Simulation summary

PBEsol ΔSCF on r2SCAN+rVV10 geometries run on surface-hydroxylated anatase TiO2(001) (4.7 OH_t/nm²), Ti atom (in C8H19O3Ti; bonded to 3 O, and to 2 O of the surface) of the adsorbed product of the step O-Ti(OtBu)3* + H2O → O-Ti(OH)(OtBu)2* + tBuOH (earlier: Ti(OtBu)4 binds at O-H and loses OtBu as tBuOH), coverage 0.78 per nm² (remark: not checked against measurements; the real surface's full reconstruction is left out; the product may have lower forms; less sure for a transition metal in a compound) finished: core-level Ti 2p3/2 binding-energy shift (relative to Ti bonded to 4 O in gaseous Ti(OtBu)4) = 0.69 eV
r2SCAN ΔSCF on r2SCAN+rVV10 geometries run on bare TiN(100), surface Ti atom (bonded to 5 N, and to S of the adsorbate; 0.1 Å below the adsorbate-free surface's top heavy atom) beside intact adsorbed SO2, coverage 0.86 per nm² (remark: its lab check passed, but had no case like this) finished: core-level Ti 2p3/2 binding-energy shift (relative to the substrate's own line) = 0.06 eV, initial-state part of the Ti 2p3/2 shift (relative to the substrate's own line) = 0.05 eV, final-state (screening) part of the Ti 2p3/2 shift (relative to the substrate's own line) = 0.01 eV
r2SCAN ΔSCF on r2SCAN+rVV10 geometries run on pristine C54 TiSi2(001), surface Ti atom (bonded to 8 Si, and to O and C of the adsorbate; level with the adsorbate-free surface's top heavy atom) beside reacted W(CO)6 (split into C6O5W (on Si and Ti) and O (on Si and Ti)), coverage 0.64 per nm² (remark: its lab check passed, but had no case like this; the thin slab distorts; the surface is metastable, as it has a lower form; other products may be lower) finished: core-level Ti 2p3/2 binding-energy shift (relative to the substrate's own line) = 0.68 eV, initial-state part of the Ti 2p3/2 shift (relative to the substrate's own line) = 1.08 eV, final-state (screening) part of the Ti 2p3/2 shift (relative to the substrate's own line) = -0.40 eV